{"formula": "clean (100) facet of MgO", "case": "etch step COF2(g) → COF (on 1 Mg and 1 O) + F (on 2 Mg) (COF2 breaking its C-F bond), 1.41 nm² cell", "xc": "rev-vdW-DF2//r²SCAN+rVV10", "remark": "not checked against measurements; a lower path may exist; the path starts from an adduct; the product is barely a minimum; the saddle covers only a later part of the step; the saddle covers only part of the step; the saddle may be that of another motion", "reverse barrier [eV]": 0.01}
{"formula": "α-cristobalite SiO2(101) surface with 4.9 single silanols/nm²", "case": "etch step (*O)Si(CH3)3 + HF(g) + NH3(g) → *OH + NH3(g) + SiF(CH3)3(g) (HF breaking the last Si-O back bond, with NH3 as the proton's relay), 1.63 nm² cell", "xc": "HSE06-D3(BJ)//r²SCAN+rVV10 with a CCSD(T) cluster correction", "remark": "r2SCAN+rVV10 missed its lab check on barriers; a higher saddle may lie on the way; a lower path may exist; other bonds change too; the saddle covers only a later part of the step; the saddle covers only part of the step", "reverse barrier (from the adsorbed products) [eV]": 0.95}
{"formula": "stepped Si(001)-(2×1) with rebonded SB steps, H-terminated except at the reaction site", "case": "reaction Ge2H6(g) → GeH3* + GeH3* (dissociative adsorption) at the two atoms of the upper terrace's last dimer (bare Si and bare Si), 4.73 nm² cell", "xc": "HSE06-D3(BJ)//r²SCAN+rVV10 with a ωB97M-V cluster correction", "remark": "r2SCAN+rVV10 missed its lab check on barriers; other bonds change too; the product isn't quite the equation's", "reverse barrier [eV]": 1.67}
{"formula": "Si dangling bond back-bonded to one Ge, one O and one Si near the interface of HfO2/SiO2 on Si0.75Ge0.25(001) pseudomorphically strained to Si", "case": "0.6 Å into the Si0.75Ge0.25 from interface 1, the upper (001) face of Si0.75Ge0.25 against SiO2, total charge 0, reaction: Si• + NH3 → Si-NH2 + H", "xc": "LC-ωPBE", "remark": "one path at one site in one model; the bonds that change differ from those named; the released atom ends up bonded, not free; the products have a lower arrangement; not checked against measurements", "reverse barrier [eV]": 0.42}
{"formula": "oxygen vacancy near the a-HfO2/a-InGa3Zn2O8 interface", "case": "1.0 Å into the amorphous HfO2 from interface 1, total charge +2, reaction: H in the O vacancy + H on a nearby anion → the vacancy + H2", "xc": "HSE06 hybrid DFT", "remark": "one path at one site in one model; the H2 is bound to the site; the end is hardly a minimum; not checked against measurements", "reverse barrier [eV]": 0.03}
{"formula": "SiO2/Si(001) interface", "case": "Si dangling bond (backed by three Si, a model of the Pb1 centre) near the interface, 0.6 Å into the Si from interface 2, total charge 0, reaction: Si• + H2 → Si-H + H", "xc": "r2SCAN meta-GGA", "remark": "one path at one site in one model; the end is hardly a minimum; the products have a lower arrangement; the same calculation in HSE06 missed its lab check", "reverse barrier [eV]": 0.01, "reaction energy (final less initial state) [eV]": 1.02}
{"formula": "oxygen vacancy near the a-HfO2/a-InGaZn4O7 interface", "case": "5.5 Å into the amorphous HfO2 from interface 2, total charge +2, reaction: H in the O vacancy + H on a nearby anion → the vacancy + H2", "xc": "HSE06 hybrid DFT", "remark": "one path at one site in one model; the H2 is bound to the site; more than one step, with one saddle converged; not checked against measurements", "reverse barrier [eV]": 0.36}
{"formula": "Si0.5Ge0.5(100) 2×1 with a single F bonded to each dimer atom", "case": "etch step F(g) → F (on its neighbour Si), with the surface's Si-Si parted (the first reaction of F• near the Ge-Si dimer bond of (*Ge)2(*SiF)GeF), 1.22 nm² cell", "xc": "HSE06-D3(BJ)//r²SCAN+rVV10", "remark": "this method missed its lab check on barriers; a barrierless path may exist; a lower path may exist; a structure isn't fully relaxed; another bond may react more easily; its electronic state is in doubt; one random arrangement of the alloy; semilocal DFT tends to lower or remove radicals' barriers; the etchant has already bound at the start; the saddle covers only part of the step; the saddle may be that of another motion", "reverse barrier [eV]": 1.12}